amorphous multicomponent oxide with In, Ga and Zn cations in a mole ratio of 1:1:4, Zn atom (neighbours O at 1.92, 1.95, 1.99 and 2.12 Å; nearest metal Ga at 2.87 Å; 2.28 Å from the defect) at an O vacancy holding one H (charge 0; as H on metal; the missing O was bonded to 4 Zn; nearest metals Zn at 1.5 Å, Zn at 2.3 Å, Zn at 2.9 Å, Zn at 3.1 Å and Zn at 3.2 Å) by LAK on r²SCAN geometries (remark: not checked against measurements; a learned potential made the glass; it may ionize in a larger cell; the isotropic part lacks core polarization; this form is never the stable one in HSE06) => contact hyperfine coupling to the Zn-67 nucleus 8.6 MHz, ⁶⁷Zn hyperfine tensor eigenvalue closest to zero 6.3 MHz, intermediate-magnitude principal value of the ⁶⁷Zn hyperfine tensor 6.9 MHz, ⁶⁷Zn hyperfine principal value (largest in magnitude) 12.7 MHz
a-InGaZnO4, Zn atom (neighbours O at 1.92, 1.94 and 1.99 Å; nearest metal Ga at 2.90 Å; 4.47 Å from the defect) with the most spin in its sphere at an O vacancy holding one H (charge 0; as H on metal; the missing O was bonded to 3 In and 1 Ga; nearest metals Ga at 1.7 Å, In at 2.0 Å, In at 2.3 Å, In at 2.5 Å and Ga at 3.4 Å) by LAK on r²SCAN geometries (remark: not checked against measurements; a learned potential made the glass; the isotropic part lacks core polarization; this form is never the stable one in HSE06) => contact hyperfine coupling to the Zn-67 nucleus 350 MHz, ⁶⁷Zn hyperfine tensor eigenvalue closest to zero 339 MHz, intermediate-magnitude principal value of the ⁶⁷Zn hyperfine tensor 340 MHz, ⁶⁷Zn hyperfine principal value (largest in magnitude) 372 MHz
a-GaZnO (Ga:Zn = 1:1), Zn atom (neighbours O at 1.85 and 2.04 Å; nearest metal Ga at 2.76 Å; 2.39 Å from the defect) with the most spin in its sphere at an O vacancy holding one H (charge 0; as H on metal; the missing O was bonded to 2 Ga and 1 Zn; nearest metals Ga at 1.8 Å, Ga at 2.0 Å, Zn at 2.4 Å, Ga at 3.6 Å and Ga at 3.7 Å) by HSE06 on r²SCAN geometries (remark: not checked against measurements; a learned potential made the glass; the isotropic part lacks core polarization; this form is never the stable one in HSE06) => contact hyperfine coupling to the Zn-67 nucleus 692 MHz, ⁶⁷Zn hyperfine tensor eigenvalue closest to zero 680 MHz, intermediate-magnitude principal value of the ⁶⁷Zn hyperfine tensor 681 MHz, ⁶⁷Zn hyperfine principal value (largest in magnitude) 715 MHz
a-GaZnO (Ga:Zn = 1:5), Zn atom (neighbours O at 1.90, 1.98, 1.99 and 2.09 Å; nearest metal Zn at 2.66 Å; 2.4 Å from the defect) at interstitial H (charge 0; as H on metal; nearest metals Zn at 1.7 Å, Zn at 1.8 Å, Zn at 2.4 Å, Zn at 2.7 Å and Zn at 3.4 Å) by DFT (r2SCAN) (remark: a learned potential made the glass; the structure isn't a minimum in HSE06; the isotropic part lacks core polarization; this form is never the stable one in HSE06) => contact hyperfine coupling to the Zn-67 nucleus -13.7 MHz, ⁶⁷Zn hyperfine tensor eigenvalue closest to zero -13.3 MHz, intermediate-magnitude principal value of the ⁶⁷Zn hyperfine tensor -13.8 MHz, ⁶⁷Zn hyperfine principal value (largest in magnitude) -14.0 MHz
amorphous Ga-Zn oxide (Ga:Zn = 1:2), Zn atom (neighbours O at 1.94, 1.94, 1.99 and 2.14 Å; nearest metal Ga at 2.80 Å; 3.04 Å from the defect) at an O vacancy holding one H (charge 0; as H on metal; the missing O was bonded to 1 Ga and 2 Zn; nearest metals Ga at 1.8 Å, Zn at 1.9 Å, Zn at 2.1 Å, Zn at 3.0 Å and Ga at 3.4 Å) by LAK on r²SCAN geometries (remark: not checked against measurements; a learned potential made the glass; the isotropic part lacks core polarization; this form is never the stable one in HSE06) => contact hyperfine coupling to the Zn-67 nucleus 8.6 MHz, ⁶⁷Zn hyperfine tensor eigenvalue closest to zero 7.5 MHz, intermediate-magnitude principal value of the ⁶⁷Zn hyperfine tensor 7.9 MHz, ⁶⁷Zn hyperfine principal value (largest in magnitude) 10.3 MHz
amorphous multicomponent oxide with In, Ga and Zn cations in a mole ratio of 1:3:6, Zn atom (neighbours O at 1.85, 1.90 and 1.99 Å; nearest metal Zn at 2.95 Å; 2.43 Å from the defect) at an O vacancy (charge +1; the missing O was bonded to 1 In, 1 Ga and 1 Zn; nearest metals In at 2.1 Å, Ga at 2.2 Å, Zn at 2.4 Å, Zn at 3.2 Å and Ga at 3.2 Å) by HSE06 on r²SCAN geometries (remark: not checked against measurements; a learned potential made the glass; it may ionize in a larger cell; the isotropic part lacks core polarization; this form is never the stable one in HSE06) => contact hyperfine coupling to the Zn-67 nucleus 12.9 MHz, ⁶⁷Zn hyperfine tensor eigenvalue closest to zero 10.4 MHz, intermediate-magnitude principal value of the ⁶⁷Zn hyperfine tensor 11.8 MHz, ⁶⁷Zn hyperfine principal value (largest in magnitude) 16.7 MHz